Calculated properties

* Sn<sub>3</sub>GeS<sub>3</sub>Se<sub>5</sub> (No. 156), indium incorporated on the tin sublattice (In<sub>Sn</sub>) (site 2 of 3), 1 in every 12 substituted: DFT (LDA) (remark: doubtful: it includes the strain energy of another functional's geometry) substitution energy 0.42 eV
* BaAg2Bi2 (Cmme), In substituting for Bi (5-fold site), 1 in 12: DFT-r2SCAN substitution energy 0.48 eV
* CaCoRuP<sub>2</sub> (No. 22): DFT-PBEsol atomic volume 14.6 A^3/atom
* In<sub>3</sub>BiTe<sub>4</sub> (No. 139), (100) facet, t<sub>film</sub> = 12.5 Å: DFT (LDA) work function 4.64 eV
* Cd3HgSe3Te (P3m1), neutral Se-on-Te antisite, 32-atom cell: DFT-r2SCAN mean outward relaxation of the nearest neighbours around the defect -0.113 Å, maximum atomic displacement in the host lattice 0.191 Å
* Ag<sub>8</sub>In<sub>2</sub>Sn (No. 12), (100) facet, t<sub>film</sub> = 14.3 Å: DFT (LDA) (remark: doubtful) density of states within about 0.2 eV of the Fermi energy 0.345 states/eV per atom
* Cd<sub>5</sub>SeS<sub>2</sub>Te<sub>2</sub> (No. 8): DFT-r2SCAN directional harmonic mean hole mass ⟨1/m<sub>h</sub>*⟩⁻¹ 0.453 m0, energy of mixing ΔE<sub>mix</sub> (reference states: Cd<sub>5</sub>S<sub>3</sub>Te<sub>2</sub> and Cd<sub>5</sub>Se<sub>3</sub>Te<sub>2</sub>, both in space group Imm2) 1.682 meV atom⁻¹
* MnPt<sub>3</sub>Sb<sub>8</sub> (No. 148), neutral antimony vacancy (V<sub>Sb</sub>) (next to 3 Pt and 1 Sb), relative to the pure elements, supercell of 24 atoms: N12 (remark: not the ground state; doubtful: it includes the strain energy of another functional's geometry) defect formation enthalpy ΔH<sub>f</sub> 2.67 eV
* MgScCo<sub>4</sub>B<sub>4</sub> (No. 123): DFT (LDA) density of states within about 0.4 eV of the Fermi energy 0.418 states/eV per atom
* NbV2 (P63/mmc), (10-10) surface, 8.7 Å film: r²SCAN+SOC (remark: doubtful: it includes the strain energy of another functional's geometry) surface energy γ 2.74 J m⁻²
* Y4BiTe3 (Cmmm), neutral Te-on-Bi antisite, 32-atom cell, from the pure elements: PET-OMAD-S (machine-learned potential) defect formation enthalpy ΔH<sub>f</sub> -0.78 eV
* Ti<sub>5</sub>MoCu<sub>2</sub> (No. 139), (100) facet, t<sub>film</sub> = 11.1 Å: DFT-r2SCAN work function 4.25 eV